DFT results

When the (110) L10 NiPt surface (P4/mmm) (film thickness 5.8 Å) is calculated with DFT-PBE, the work function φ is 5.27 eV.

When the (001) orthorhombic PtSi surface (Pnma) (film thickness 11.9 Å) is calculated with RPBE, the work function φ is 4.55 eV. Experiment gives PtSi (Pnma) a work function of 5.4 eV (approximate mid-value of reported values).

When a sheet of trigonal TiS₂ (P3̄m1) (5 monolayers) is calculated with rev-vdW-DF2, the work function φ is 6.03 eV.

When the (001) tetragonal HfVGe surface (I4/mmm) (film thickness 7.2 Å) is calculated with DFT-PBE, the work function φ is 3.20 eV.

When the (110) rock-salt TiN surface (Fm3̄m) (film thickness 10.5 Å) is calculated with rVV10, the work function φ is 3.50 eV. In experiments on TiN (Fm-3m), the work function is 3.9 eV (device electrode).

We ran DFT-PBEsol on the (001) cubic CdO surface (Fm3̄m) (film thickness 9.4 Å) (remark: doubtful) and found that its work function φ is 4.97 eV.

When a sheet of Cu2STe (P4mm) (2 layers) is calculated with DFT (LDA) (remark: doubtful), the work function φ is 6.26 eV.

When the (010) orthorhombic MoGeSi surface (Fdd2) (film thickness 11.0 Å) is calculated with r2SCAN+rVV10, the work function φ is 4.38 eV.